ScRhSi in Pnma by r2SCAN → field gradient Vzz (Si) 1.93 ×10²¹ V/m², field gradient's asymmetry (Si) 0.25